Calculated properties

Hf₂Sc₃KCs₂S₁₀ in Cm, no. 8 by DFT (r2SCAN) => high-frequency relative permittivity 5.11
PbZrF6 in P2/c by DFT (r2SCAN) => high-frequency relative permittivity 2.98
CsNaHfF6 in P63mc by DFT (r2SCAN) => high-frequency relative permittivity 1.94
SrS₄O₁₃ in C2/c, no. 15 by DFT (r2SCAN) => high-frequency relative permittivity 2.26
CaSc2O4 in Fd-3m by DFT (r2SCAN) => high-frequency relative permittivity 3.78, frequency of the lowest-lying optic mode at the zone centre 158 cm^-1, wavenumber of the highest vibrational mode at the Brillouin zone center with TO–LO splitting 672 cm^-1
LiScSe₂ (lithium scandium selenide) in I4₁/amd, no. 141 by DFT (r2SCAN) => high-frequency relative permittivity 7.83
RbScW2O8 in P-3m1 by hybrid DFT (HSE06) => high-frequency relative permittivity 2.70, frequency of the lowest-lying optic mode at the zone centre 44 cm^-1, wavenumber of the highest vibrational mode at the Brillouin zone center with TO–LO splitting 1036 cm^-1
La2MgZrO6 in P21/c by DFT (PBEsol) => high-frequency relative permittivity 4.88, frequency of the lowest-lying optic mode at the zone centre 86 cm^-1, wavenumber of the highest vibrational mode at the Brillouin zone center with TO–LO splitting 739 cm^-1, average polar-mode frequency ⟨ω⟩ 157 cm^-1